Computed values

| crystal | symmetry | system | method | remark | result |
|---|---|---|---|---|---|
| orthorhombic FeMn₅ | Cmmm, No. 65 | (100) surface plane, 10.5 Å film | DFT-PBEsol | doubtful | density of states N(E) averaged over approximately E_F ± 0.2 eV 1.286 states/eV per atom; near-E_F spin polarization 5.96 %; maximum local spin moment 2.831 Bohr magnetons |
| orthorhombic Mg₂PtSr | Cmcm, No. 63 | (001) surface plane, 16.2 Å film | v2-sregTM | - | density of states N(E) averaged over approximately E_F ± 0.2 eV 0.539 states/eV per atom |
| trigonal Cu₂LaSb₂Sr | P3̄m1, No. 164 | - | DFT-HSE06 | - | density of states N(E) averaged over approximately E_F ± 0.2 eV 0.305 states/eV per atom |
| monoclinic MoNbS₃Se | Pm, No. 6 | - | TM | - | density of states N(E) averaged over approximately E_F ± 0.2 eV 0.558 states/eV per atom |
| cubic Mn₂RuSn | F4̄3m, No. 216 | (110) surface plane, 8.6 Å film | DFT (LDA) | doubtful | density of states N(E) averaged over approximately E_F ± 0.2 eV 0.914 states/eV per atom; near-E_F spin polarization 4.01 %; maximum local spin moment 3.114 Bohr magnetons |
| Hf5PtZn4 | P4/mmm | (101) surface, 12.9 Å film | r2SCAN+D3(BJ)-ATM+SOC | - | density of states N(E) averaged over approximately E_F ± 0.2 eV 0.647 states/eV per atom |
| tetragonal PdSr₂ | I4/mcm, No. 140 | (101) surface plane, 10.1 Å film | DFT-r2SCAN | - | density of states N(E) averaged over approximately E_F ± 0.2 eV 0.599 states/eV per atom |
| FePbO3 | R-3 | sheet, 1 layer | rev-vdW-DF2 | - | density of states N(E) averaged over approximately E_F ± 0.2 eV 0.651 states/eV per atom; near-E_F spin polarization -100 %; maximum local spin moment 1.622 Bohr magnetons |
| Ba2PdGe | R3m | (11-20) surface, 6.7 Å film | r2SCAN+SOC | - | density of states N(E) averaged over approximately E_F ± 0.2 eV 1.030 states/eV per atom |
| tetragonal Hf₅NiRu₄ | P4/mmm, No. 123 | (110) surface plane, 4.5 Å film | DFT-PBEsol | doubtful | density of states N(E) averaged over approximately E_F ± 0.2 eV 0.572 states/eV per atom |
| orthorhombic Mo₅TiV₆ | Cmmm, No. 65 | (010) surface plane, 12.9 Å film | DFT-PBEsol | - | density of states N(E) averaged over approximately E_F ± 0.2 eV 1.131 states/eV per atom |
| BaAuSn | P63/mmc | (11-20) surface, 9.4 Å film | DFT-PBEsol | - | density of states N(E) averaged over approximately E_F ± 0.2 eV 1.115 states/eV per atom |